r²SCAN+rVV10 on rescaled rev-vdW-DF2 geometries run on boron replacing one titanium atom 4.2 Å below the silicon-terminated (021) face of C49-TiSi2, axes a < c < b, B relaxes off the site (remark: the same calculation in rev-vdW-DF2 missed its lab check on pure metals; the real surface would probably be partly covered by its own adatoms; metastable, as a structure with a displaced host atom lies lower; reference state: a host atom moved far off its site) finished: segregation energy (from the like site 4.5 Å deep, negative if this site is favored) = 0.31 eV
r²SCAN+rVV10 run on cubic InAs (F-43m, cubic), sodium-on-indium substitution (Na_In) (remark: the spin is unsure) finished: unpaired electrons (charge -1) = 1, local moment on the Na atom (charge -1, in its PAW sphere) = 0.01 μB
r²SCAN run on (Zn, Ti)-codoped w-AlN with Zn on 16.7% and Ti on 16.7% of cation sites, single-domain (0001) epitaxial film, +2% biaxial strain, alloy modeled by one Al32Zn8Ti8N48 SQS (remark: not checked against measurements) finished: piezoelectric constant e33 = 2.13 C/m², piezoelectric constant e31 = -0.36 C/m², piezoelectric constant e15 = -0.10 C/m², piezoelectric constant e31,f of a clamped film = -1.37 C/m²
PBEsol + Boltzmann transport run on cubic LiAg2Ge (Fm-3m, cubic) (remark: the same calculation in r2SCAN missed its lab check) finished: electron mean free path at 295 K, as ρλ over the phonon-limited resistivity = 10.3 nm, current-weighted electron mean free path at 295 K = 10.6 nm
PBE0-D3(BJ)//ωB97X-D3(BJ) run on the gas-phase dissociative electron attachment e⁻ + NCl2Br → NCl2⁻ (as loosely held pieces) + Br (remark: not checked against measurements) finished: thermochemical threshold energy at 0 K = -1.10 eV
transition-state theory on r²SCAN+rVV10 run on bare Cu(111), H2O adsorbed on a full inhibitor layer of acetylacetone (enol) (bound by Hacac → C5H7O2* + ½ H2; 2.7 per nm²), 1.48 nm² cell (remark: this method missed its lab check on layers' densities and losses; includes a rearrangement of the surface) finished: Arrhenius activation energy of molecular desorption (250 °C) = 0.67 eV, log10 of the prefactor of molecular desorption in s⁻¹ (250 °C) = 17.0, log10 of the rate constant of molecular desorption in s⁻¹ (150 °C) = 8.9, log10 of the rate constant of molecular desorption in s⁻¹ (250 °C) = 10.5, log10 of the rate constant of molecular desorption in s⁻¹ (350 °C) = 11.5, log10 of the rate constant of molecular desorption in s⁻¹ (450 °C) = 12.3
r²SCAN+rVV10 run on CO2 on hydroxylated rutile SnO2 (110) with 4.7 on-top OH and 4.7 bridging OH groups per nm², not dissociated, surface concentration 0.78E14 cm-2 (remark: not checked against measurements; depends on the slab's thickness) finished: adsorption energy (negative if bound) = -0.32 eV
LC-ωPBE-D3(BJ)/SMD//B3LYP-D4 with no outer waters and a literature proton hydration energy run on 2-electron reduction of [Pd(OH)3(H2O)3]⁺ to [Pd(OH)3(H2O)]⁻ and 2 H2O in aqueous solution (remark: the same calculation in ωB97M-V/SMD missed its lab check; the method's mean absolute error on like measurements is 0.44 V) finished: standard reduction potential vs SHE = 1.26 V
r²SCAN + T-matrix and Boltzmann transport run on AlSb (F-43m), Si on Sb's site, charge -1, no free-carrier scattering, 1e20 defects/cm³ (remark: this method missed its lab check on dopants that give free carriers) finished: lattice thermal conductivity at 300 K (with only the defect's mass change) = 33.5 W/(m K)
RPBE//rev-vdW-DF2 run on the reaction RhF5* → RhF4* + F* on Al/Rh-terminated RhAl(110) finished: activation barrier from the adsorbed reactant = 0.04 eV
rev-vdW-DF2//r²SCAN+rVV10 run on adsorbate-free GaN(10-10), reaction Al(CH3)3(g) → Al(CH3)2* + CH3* (dissociative adsorption; Al(CH3)2 goes to the N atom and CH3 to the Ga atom) at two top atoms that surface each other across a trough (bare Ga and bare N), surface cell area 1.32 nm² (remark: not checked against measurements) finished: adsorption energy before reaction (negative if bound) = -1.80 eV, reaction energy (from the separated reactants to the product) = -2.14 eV
rev-vdW-DF2//PBE0-D3(BJ) run on the gas-phase reaction Al(EtCp)I2 → Al(CH3)I2 + cyclo[C(CH2)CHCHCHCH] (remark: not checked against measurements) finished: reaction enthalpy at 298 K = 139.0 kJ/mol